Q: What does r2SCAN+rVV10 give for C15H15FN2O3 [P-1]?
A: The shortest H–N distance is 1.03 Å, the shortest C–H distance is 1.08 Å, the shortest C–O distance is 1.21 Å, the shortest C–F distance is 1.34 Å, the shortest C–N distance is 1.34 Å and the closest C–C contact distance is 1.38 Å.

Q: What does DFT (r2SCAN) give for La3Rh7Zn2 [R-3m]?
A: The shortest Rh–Zn distance is 2.56 Å, the closest Rh–Rh contact distance is 2.66 Å, the shortest La–Rh distance is 3.09 Å and the shortest La–Zn distance is 3.15 Å.

Task: estimate the DFT (r2SCAN) result for SrZrV2O8 [C2/m].
Answer: shortest V–O distance 1.64 Å, shortest Zr–O distance 2.07 Å and shortest Sr–O distance 2.57 Å

Q: What does DFT (r2SCAN) give for Fe2Ge3 [R-3c]?
A: The shortest Fe–Ge distance is 2.35 Å.